Crystal  Space group  Case  Functional  Remark  Result
diamond cubic silicon  No. 227  -  HSE06 (partly with r2SCAN force constants) + Boltzmann transport (3- and 4-phonon and isotope scattering)  only informally compared with measurements  κ_L (300 K, boundary MFP 20 nm) 18.0 W m-1 K-1; κ_L (300 K, boundary MFP 100 nm) 46.5 W m-1 K-1; κ_L (300 K, boundary MFP 1000 nm) 96.8 W m-1 K-1
sapphire (alumina)  -  phosphorus dopant on an aluminum site (P_Al), charge +2, no free-carrier scattering, 1e20 defects/cm³, averaged over directions  PBEsol (partly with r2SCAN force constants) + T-matrix and Boltzmann transport  the same calculation in r2SCAN missed its lab check on dopants that give free carriers; the defect's scattering is probably a little low  lattice thermal conductivity κ_L at room temperature including only the force-constant perturbation of the defect 32.8 W m-1 K-1
4H-silicon carbide  No. 186  bismuth dopant on a silicon site (Bi_Si), 4H polytype, hexagonal (h) Si site, charge +1, no free-carrier scattering, 1e20 defects/cm³, averaged over directions  PBEsol (partly with r2SCAN force constants) + T-matrix and Boltzmann transport  the same calculation in r2SCAN missed its lab check on dopants that give free carriers; the defect's scattering is probably a little low; from a small supercell, whose images affect the defect strongly  κ_L (300 K, boundary MFP 20 nm) 25.3 W m-1 K-1; κ_L (300 K, boundary MFP 100 nm) 53.8 W m-1 K-1; κ_L (300 K, boundary MFP 1000 nm) 81.6 W m-1 K-1
c-boron phosphide  -  boron vacancies, charge -3, no free-carrier scattering  PBEsol (partly with r2SCAN force constants) + T-matrix and Boltzmann transport  the same calculation in r2SCAN missed its lab check on dopants that give free carriers; from a small supercell, whose images affect the defect strongly; a lower structure may have been missed; this charge state may not be the stable one  k_L (300 K, defect conc. 1e17 cm⁻³) 492 W m-1 K-1; lattice thermal conductivity κ_L (300 K, 1e18 defects/cm³) 465 W m-1 K-1; phononic thermal conductivity at room temperature with 1 × 10¹⁹ defects per cubic centimetre 346 W m-1 K-1; lattice thermal conductivity κ_L (300 K, 1e20 defects/cm³) 163 W m-1 K-1; κ_L at room temperature with 1 × 10²¹ defects/cm³ 56.2 W m-1 K-1
rutile SnO2  P42/mnm  Y on Sn's site, charge -1, no free-carrier scattering, 1e20 defects/cm³  PBEsol (partly with r2SCAN force constants) + T-matrix and Boltzmann transport  the same calculation in r2SCAN missed its lab check on dopants that give free carriers; the defect's scattering is probably a little low  lattice thermal conductivity perpendicular to the c axis at room temperature 28.6 W m-1 K-1; phonon thermal conductivity parallel to the c-axis at room temperature 42.2 W m-1 K-1
α-gallium oxide  -  hafnium dopant on a gallium site (Hf_Ga), charge +1, no free-carrier scattering, 1e20 defects/cm³  HSE06 (partly with r2SCAN force constants) + T-matrix and Boltzmann transport  the same calculation in r2SCAN missed its lab check on dopants that give free carriers; the defect's scattering is probably a little low  lattice thermal conductivity perpendicular to the c axis at room temperature 12.3 W m-1 K-1; phonon thermal conductivity parallel to the c-axis at room temperature 13.4 W m-1 K-1
2H-aluminum nitride  -  molybdenum dopant on an aluminum site (Mo_Al), charge +1, 2 unpaired electrons, no free-carrier scattering, 1e20 defects/cm³  r2SCAN + T-matrix and Boltzmann transport  this method missed its lab check on dopants that give free carriers; the defect's scattering is probably a little low; leaves out scattering by the defect's spin or reorientation  lattice thermal conductivity perpendicular to the c axis at room temperature 135 W m-1 K-1; phonon thermal conductivity parallel to the c-axis at room temperature 132 W m-1 K-1
C  Fd-3m  interstitial Fe, charge -2, no free-carrier scattering, 1e20 defects/cm³  HSE06 (partly with r2SCAN force constants) + T-matrix and Boltzmann transport  the same calculation in r2SCAN missed its lab check on dopants that give free carriers; from a small supercell, whose images affect the defect strongly  lattice thermal conductivity κ_L at room temperature with the defect modeled as a massless force-constant perturbation 677 W m-1 K-1